Simulation summary

formula, space group, functional, remark, result
CaBe₁₁Se₁₂, P3̄1m, HSE06, -, energy above the lowest-energy combination of other phases 569 meV per atom
KWO3F, P-6, r2SCAN, -, energy above the lowest-energy combination of other phases -10 meV per atom
Nb₂CuZn₂Al, Cmcm, r2SCAN, -, energy above the lowest-energy combination of other phases 10 meV per atom; E_coh 4.17 eV/atom; DOS at the Fermi level 0.43 per eV per atom
LiTi2Ta6Nb10C15S6, P31m, r2SCAN, -, energy above the lowest-energy combination of other phases 25 meV per atom; E_coh 7.26 eV/atom; DOS at the Fermi level 0.17 per eV per atom
Ba₂LuH₃O₂, Cccm, r2SCAN, -, energy above the lowest-energy combination of other phases 25 meV per atom
monoclinic MoO2, P21/c, r2SCAN, -, energy above the lowest-energy combination of other phases 41 meV per atom
BaPtO₂, Pnma, r2SCAN, with spin-orbit coupling, energy above the lowest-energy combination of other phases 35 meV per atom
Hg₃Nb₁₃N₁₂, P6̄m2, r2SCAN, -, energy above the lowest-energy combination of other phases 72 meV per atom; DOS at the Fermi level 0.23 per eV per atom
TaGaSi, Cmcm, HSE06, with spin-orbit coupling, energy above the lowest-energy combination of other phases 55 meV per atom
GeOF₂, Pnma, r²SCAN+rVV10, -, energy above the lowest-energy combination of other phases 50 meV per atom
SrBi₁₂Sc₁₀ZrO₃₆, P1, r2SCAN, with spin-orbit coupling, energy above the lowest-energy combination of other phases 41 meV per atom
Ta₂₆W₃Bi, P4/mmm, r²SCAN+rVV10, with spin-orbit coupling, energy above the lowest-energy combination of other phases 61 meV per atom